Relaxed structures from a DFT study of Os on Ga's site in GaAs (F-43m)

They can include metastable forms and reference structures, such as a clean host or a free molecule. Learned potentials proposed many of the starting structures, and made any amorphous part.

A periodic cell (As108Ga107Os, charge +1), relaxed in HSE06:
216
Lattice="0 0 -17.0037 17.0042 0 0 0 -17.0043 0" pbc="T T T"
Ga 14.17 -14.17 -16.975
Ga 11.342 -11.342 -17.001
Ga 5.664 -5.664 -17
Ga 2.837 -2.837 -16.977
Os 0.008 -0.007 -16.997
As 1.371 -15.63 -15.634
As 7.087 -15.587 -15.587
As 12.741 -15.585 -15.586
As 4.241 -12.763 -15.585
As 9.917 -12.752 -15.588
As 15.585 -12.741 -15.586
As 1.417 -9.916 -15.587
As 7.081 -9.922 -15.588
As 12.752 -9.917 -15.588
As 4.251 -7.086 -15.587
As 9.922 -7.081 -15.588
As 15.587 -7.087 -15.587
As 1.418 -4.261 -15.586
As 7.086 -4.251 -15.587
As 12.763 -4.241 -15.585
As 4.262 -1.418 -15.586
As 9.916 -1.417 -15.587
As 15.631 -1.37 -15.634
Ga 14.166 -16.973 -14.167
Ga 5.67 -14.173 -14.172
Ga 11.328 -14.162 -14.163
Ga 16.973 -14.166 -14.167
Ga 2.832 -11.334 -14.172
Ga 8.501 -11.335 -14.17
Ga 14.162 -11.328 -14.163
Ga 0 -8.502 -14.169
Ga 5.669 -8.503 -14.169
Ga 11.335 -8.501 -14.17
Ga 2.841 -5.676 -14.163
Ga 8.503 -5.669 -14.17
Ga 14.173 -5.669 -14.172
Ga 0.027 -2.837 -14.167
Ga 5.676 -2.841 -14.163
Ga 11.334 -2.832 -14.172
Ga 2.837 -0.027 -14.167
Ga 8.502 0 -14.169
As 4.241 -15.585 -12.763
As 9.917 -15.587 -12.753
As 1.419 -12.763 -12.763
As 7.082 -12.754 -12.754
As 12.751 -12.751 -12.751
As 4.25 -9.92 -12.754
As 9.918 -9.918 -12.754
As 15.587 -9.917 -12.753
As 1.417 -7.086 -12.753
As 7.086 -7.086 -12.753
As 12.754 -7.082 -12.754
As 4.253 -4.253 -12.751
As 9.92 -4.25 -12.754
As 15.585 -4.241 -12.763
As 7.086 -1.417 -12.753
As 12.763 -1.419 -12.764
As 15.586 -15.586 -12.741
As 1.418 -1.418 -12.743
Ga 11.341 -16.999 -11.341
Ga 2.832 -14.173 -11.335
Ga 8.5 -14.17 -11.335
Ga 14.163 -14.163 -11.328
Ga 5.668 -11.336 -11.336
Ga 11.334 -11.334 -11.333
Ga 16.999 -11.341 -11.341
Ga 2.835 -8.503 -11.335
Ga 8.502 -8.502 -11.335
Ga 14.17 -8.5 -11.334
Ga 0.004 -5.664 -11.34
Ga 5.671 -5.671 -11.333
Ga 11.336 -5.668 -11.336
Ga 2.841 -2.841 -11.329
Ga 8.503 -2.834 -11.335
Ga 14.173 -2.831 -11.335
Ga 0.001 -0.001 -11.327
Ga 5.664 -0.004 -11.34
As 1.417 -15.587 -9.917
As 7.081 -15.589 -9.923
As 12.752 -15.587 -9.918
As 4.25 -12.754 -9.922
As 9.918 -12.753 -9.918
As 15.587 -12.752 -9.918
As 1.416 -9.922 -9.923
As 7.085 -9.919 -9.92
As 12.753 -9.918 -9.918
As 4.251 -7.086 -9.919
As 9.919 -7.084 -9.92
As 15.589 -7.081 -9.923
As 1.417 -4.251 -9.918
As 7.086 -4.251 -9.919
As 12.754 -4.25 -9.922
As 4.251 -1.417 -9.918
As 9.923 -1.416 -9.923
As 15.587 -1.417 -9.917
Ga 8.503 -17.003 -8.501
Ga 0 -14.169 -8.502
Ga 5.67 -14.17 -8.504
Ga 11.335 -14.17 -8.5
Ga 2.834 -11.335 -8.503
Ga 8.502 -11.335 -8.502
Ga 14.17 -11.335 -8.5
Ga -0.002 -8.503 -8.501
Ga 5.669 -8.502 -8.502
Ga 11.335 -8.502 -8.502
Ga 2.835 -5.669 -8.501
Ga 8.502 -5.669 -8.502
Ga 14.17 -5.67 -8.504
Ga 0 -2.835 -8.502
Ga 5.669 -2.834 -8.501
Ga 11.335 -2.834 -8.503
Ga 2.835 0 -8.502
Ga 14.169 0 -8.502
As 4.251 -15.587 -7.087
As 9.923 -15.589 -7.081
As 15.586 -15.586 -7.088
As 1.416 -12.752 -7.087
As 7.086 -12.753 -7.086
As 12.754 -12.754 -7.083
As 4.251 -9.918 -7.086
As 9.919 -9.919 -7.085
As 15.589 -9.923 -7.081
As 1.416 -7.081 -7.082
As 7.085 -7.084 -7.085
As 12.753 -7.086 -7.086
As 9.918 -4.25 -7.086
As 15.587 -4.251 -7.087
As 4.25 -4.25 -7.084
As 1.417 -1.417 -7.088
As 7.081 -1.416 -7.082
As 12.752 -1.416 -7.087
Ga 5.664 -16.999 -5.663
Ga 2.841 -14.162 -5.677
Ga 8.504 -14.17 -5.669
Ga 14.173 -14.173 -5.668
Ga 0.003 -11.342 -5.662
Ga 5.671 -11.334 -5.671
Ga 11.336 -11.336 -5.668
Ga 2.834 -8.501 -5.669
Ga 8.502 -8.502 -5.669
Ga 14.17 -8.504 -5.669
Ga 5.668 -5.668 -5.668
Ga 11.334 -5.671 -5.671
Ga 16.999 -5.664 -5.664
Ga 2.832 -2.832 -5.67
Ga 8.501 -2.834 -5.669
Ga 14.162 -2.841 -5.677
Ga 0 0 -5.678
Ga 11.342 -0.003 -5.662
As 1.418 -15.585 -4.263
As 7.086 -15.587 -4.252
As 4.253 -12.751 -4.253
As 9.921 -12.754 -4.25
As 1.416 -9.917 -4.252
As 7.086 -9.918 -4.251
As 12.754 -9.921 -4.25
As 4.25 -7.083 -4.25
As 9.918 -7.086 -4.251
As 15.587 -7.087 -4.252
As 12.751 -4.253 -4.253
As 7.082 -4.25 -4.25
As 9.917 -1.416 -4.252
As 15.585 -1.418 -4.264
As 12.765 -15.586 -4.239
As 15.586 -12.765 -4.239
As 1.419 -4.241 -4.242
As 4.241 -1.419 -4.242
Ga 2.837 -16.973 -2.839
Ga 0.029 -14.17 -2.835
Ga 5.676 -14.163 -2.842
Ga 11.336 -14.173 -2.832
Ga 2.841 -11.328 -2.842
Ga 8.504 -11.335 -2.835
Ga 14.173 -11.336 -2.832
Ga 0 -8.502 -2.835
Ga 5.67 -8.5 -2.835
Ga 11.335 -8.504 -2.835
Ga 2.832 -5.669 -2.832
Ga 8.5 -5.67 -2.835
Ga 14.163 -5.676 -2.842
Ga 5.669 -2.832 -2.831
Ga 11.328 -2.841 -2.842
Ga 16.973 -2.837 -2.839
Ga 8.502 0 -2.835
Ga 14.17 -0.029 -2.835
As 4.263 -15.586 -1.419
As 9.917 -15.586 -1.418
As 15.642 -15.642 -1.362
As 7.087 -12.752 -1.417
As 12.765 -12.765 -1.419
As 1.418 -12.741 -1.42
As 4.251 -9.917 -1.417
As 9.923 -9.923 -1.416
As 15.586 -9.916 -1.418
As 1.417 -7.087 -1.418
As 7.081 -7.081 -1.415
As 12.752 -7.086 -1.417
As 9.917 -4.251 -1.417
As 15.586 -4.263 -1.419
As 4.241 -4.241 -1.419
As 1.37 -1.37 -1.374
As 7.087 -1.417 -1.418
As 12.741 -1.418 -1.42
Ga 2.837 -14.166 -0.031
Ga 8.502 -14.169 0
Ga 0 -11.327 0
Ga 5.664 -11.341 -0.005
Ga 2.835 -8.502 0
Ga 8.503 -8.503 -0.002
Ga 14.169 -8.502 0
Ga 0.001 -5.677 0
Ga 11.341 -5.664 -0.005
Ga 8.502 -2.835 0
Ga 14.166 -2.837 -0.031
Ga 5.677 -0.001 0
Ga 11.327 0 0

A periodic cell (As108Ga107Os, net moment 1 μB), relaxed in HSE06:
216
Lattice="0 0 -17.0037 17.0042 0 0 0 -17.0043 0" pbc="T T T"
Ga 2.841 -14.18 -16.997
Ga 0.018 -11.346 -16.994
Ga 5.677 -11.342 -16.998
Ga 2.841 -8.52 -16.997
As 1.419 -15.592 -15.583
As 7.087 -15.589 -15.587
As 12.755 -15.586 -15.589
As 4.255 -12.757 -15.583
As 9.925 -12.751 -15.588
As 15.59 -12.757 -15.583
As 1.426 -9.928 -15.576
As 7.09 -9.921 -15.584
As 12.775 -9.917 -15.606
As 4.253 -7.088 -15.585
As 9.922 -7.086 -15.589
As 15.589 -7.087 -15.583
As 1.414 -4.272 -15.606
As 7.083 -4.253 -15.589
As 12.754 -4.252 -15.588
As 4.25 -1.423 -15.588
As 9.919 -1.417 -15.59
As 15.588 -1.419 -15.589
Ga 0.004 -14.173 -14.167
Ga 5.671 -14.173 -14.167
Ga 11.339 -14.17 -14.17
Ga 2.841 -11.343 -14.16
Ga 8.508 -11.337 -14.168
Ga 14.176 -11.336 -14.171
Ga 0.005 -8.507 -14.17
Ga 5.67 -8.506 -14.168
Ga 11.349 -8.501 -14.181
Ga 2.834 -5.673 -14.172
Ga 8.502 -5.67 -14.172
Ga 14.17 -5.668 -14.17
Ga -0.001 -2.846 -14.181
Ga 5.668 -2.837 -14.17
Ga 11.336 -2.834 -14.173
Ga 2.835 -0.006 -14.168
Ga 8.503 -0.001 -14.17
Ga 14.172 0 -14.171
As 4.251 -15.589 -12.751
As 9.919 -15.586 -12.754
As 15.588 -15.587 -12.753
As 7.087 -12.753 -12.751
As 12.755 -12.751 -12.754
As 9.926 -9.917 -12.757
As 15.589 -9.92 -12.752
As 1.418 -7.087 -12.752
As 7.084 -7.086 -12.754
As 12.754 -7.086 -12.754
As 4.249 -4.253 -12.755
As 9.917 -4.25 -12.756
As 15.588 -4.252 -12.754
As 1.415 -1.424 -12.757
As 7.084 -1.417 -12.754
As 12.752 -1.415 -12.756
As 1.419 -12.757 -12.748
As 4.255 -9.921 -12.748
Ga 0 -17.003 -11.338
Ga 2.835 -14.172 -11.33
Ga 8.503 -14.17 -11.335
Ga 14.173 -14.168 -11.336
Ga 0.002 -11.336 -11.334
Ga 5.67 -11.337 -11.33
Ga 11.339 -11.335 -11.336
Ga 2.834 -8.504 -11.334
Ga 8.501 -8.502 -11.338
Ga 14.171 -8.503 -11.336
Ga 0.001 -5.669 -11.336
Ga 5.667 -5.67 -11.336
Ga 11.334 -5.668 -11.34
Ga 2.833 -2.837 -11.336
Ga 8.501 -2.834 -11.337
Ga 14.17 -2.832 -11.34
Ga 5.668 -0.001 -11.335
Ga 11.336 0.001 -11.337
As 1.415 -15.583 -9.912
As 7.084 -15.586 -9.919
As 12.752 -15.584 -9.921
As 4.25 -12.751 -9.913
As 9.919 -12.75 -9.919
As 15.588 -12.751 -9.916
As 1.416 -9.918 -9.916
As 7.081 -9.917 -9.912
As 12.754 -9.918 -9.918
As 4.249 -7.086 -9.916
As 9.914 -7.083 -9.924
As 15.586 -7.084 -9.919
As 1.416 -4.251 -9.918
As 7.082 -4.25 -9.921
As 12.75 -4.247 -9.925
As 4.248 -1.417 -9.919
As 9.917 -1.415 -9.921
As 15.585 -1.412 -9.924
Ga 14.17 -17 -8.505
Ga -0.001 -14.16 -8.49
Ga 5.668 -14.17 -8.499
Ga 11.336 -14.167 -8.502
Ga 2.831 -11.333 -8.495
Ga 8.503 -11.335 -8.499
Ga 14.172 -11.334 -8.499
Ga -0.001 -8.5 -8.5
Ga 5.657 -8.501 -8.489
Ga 11.33 -8.501 -8.509
Ga 2.832 -5.669 -8.499
Ga 8.498 -5.668 -8.504
Ga 14.166 -5.664 -8.509
Ga -0.001 -2.826 -8.51
Ga 5.665 -2.834 -8.502
Ga 11.334 -2.832 -8.504
Ga 2.833 0 -8.499
Ga 8.501 0.001 -8.502
As 4.249 -15.586 -7.083
As 9.917 -15.584 -7.086
As 15.588 -15.586 -7.084
As 7.084 -12.751 -7.083
As 12.754 -12.752 -7.084
As 1.415 -12.735 -7.064
As 4.232 -9.917 -7.064
As 9.921 -9.918 -7.084
As 15.586 -9.913 -7.081
As 1.411 -7.083 -7.081
As 7.084 -7.086 -7.084
As 12.74 -7.075 -7.098
As 4.25 -4.252 -7.084
As 9.913 -4.247 -7.089
As 15.578 -4.236 -7.1
As 1.416 -1.418 -7.085
As 7.082 -1.415 -7.086
As 12.749 -1.41 -7.089
Ga 11.334 -17 -5.668
Ga 2.834 -14.169 -5.663
Ga 8.502 -14.168 -5.666
Ga 14.17 -14.171 -5.668
Ga 5.666 -11.336 -5.663
Ga 11.34 -11.334 -5.666
Ga 8.502 -8.503 -5.667
Ga 14.153 -8.495 -5.686
Ga 5.668 -5.668 -5.668
Ga 11.329 -5.664 -5.672
Ga 16.999 -5.647 -5.688
Ga 2.833 -2.837 -5.667
Ga 8.498 -2.832 -5.668
Ga 14.166 -2.827 -5.672
Ga 0.001 0 -5.667
Ga 5.667 0 -5.666
Ga 16.997 -11.311 -5.638
Ga 2.807 -8.495 -5.637
As 7.085 -15.586 -4.25
As 12.754 -15.586 -4.251
As 9.922 -12.751 -4.25
As 12.758 -9.913 -4.253
As 9.919 -7.084 -4.252
As 15.571 -7.064 -4.269
As 1.411 -4.254 -4.253
As 7.084 -4.252 -4.251
As 12.739 -4.236 -4.261
As 4.249 -1.419 -4.25
As 9.914 -1.412 -4.253
As 15.586 -1.416 -4.252
As 1.418 -15.588 -4.249
As 4.254 -12.756 -4.249
As 15.589 -12.758 -4.249
As 7.086 -9.92 -4.249
As 4.255 -7.087 -4.249
As 1.375 -9.878 -4.143
Os 16.954 -8.455 -2.883
Ga 8.5 -17.003 -2.834
Ga 0.005 -14.171 -2.829
Ga 5.67 -14.172 -2.83
Ga 11.349 -14.159 -2.835
Ga 2.842 -11.345 -2.817
Ga 8.504 -11.336 -2.832
Ga 14.201 -11.311 -2.841
Ga 5.668 -8.507 -2.829
Ga 11.338 -8.5 -2.835
Ga 2.807 -5.699 -2.842
Ga 8.502 -5.669 -2.833
Ga 14.151 -5.648 -2.84
Ga -0.001 -2.835 -2.836
Ga 5.657 -2.846 -2.835
Ga 11.329 -2.827 -2.835
Ga 2.835 -0.002 -2.832
Ga 14.171 0 -2.833
As 15.697 -9.879 -1.458
As 1.373 -7.193 -1.46
As 4.255 -15.592 -1.416
As 9.926 -15.583 -1.419
As 15.589 -15.588 -1.416
As 1.426 -12.765 -1.408
As 7.09 -12.756 -1.416
As 12.775 -12.734 -1.419
As 4.261 -9.928 -1.409
As 9.922 -9.918 -1.418
As 7.086 -7.087 -1.417
As 12.758 -7.083 -1.423
As 4.232 -4.272 -1.42
As 9.92 -4.252 -1.418
As 15.585 -4.254 -1.423
As 1.416 -1.419 -1.418
As 7.081 -1.424 -1.419
As 12.753 -1.418 -1.418
Ga 8.508 -14.172 0.001
Ga 14.175 -14.169 0
Ga 11.343 -11.333 -0.003
Ga 8.504 -8.504 0
Ga 14.202 -8.495 -0.027
Ga 5.666 -5.673 0
Ga 11.34 -5.67 -0.002
Ga 16.996 -5.698 -0.026
Ga 2.831 -2.841 -0.003
Ga 8.502 -2.837 -0.001
Ga 14.171 -2.837 -0.002
Ga 0.002 -0.002 0
Ga 5.67 -0.006 0.001
Ga 11.339 0 -0.001
